Computed values

According to r2SCAN, C (No. 227) ((111)[112̄] shear superimposed on a constant hydrostatic tensile stress of 2 GPa, other stress components relaxed, stress and strain relative to the hydrostatic state) has a separation of the neighboring carbon atoms pulled apart most when sheared to 32.4% strain of 1.722 angstrom.